DFT results

Crystal  System  Method  Remark  Length of the shortest oxygen–molybdenum bond [Å]  d_max(O–Mo) [Å]  r(O_surf–Hf_ads) [Å]
Mo(110), with half a layer of O in threefold hollows (2×1)  surface O atom (bonded to 3 Mo, and to Hf of the adsorbate; 0.2 Å above the adsorbate-free surface's top heavy atom; one of 2 alike) beside reacted Hf(OtBu)4 (split into C12H27HfO3 (on O) and C4H9O (on Mo)), coverage 0.55 per nm²  r2SCAN+rVV10  other products may be lower  2.07  2.19  2.35